Task: estimate the GGA-PBE result for the (101) surface of NaBi in P4/mmm (8.5 Å film).
Answer: DOS within ~0.2 eV of E_F 0.391 states/eV per atom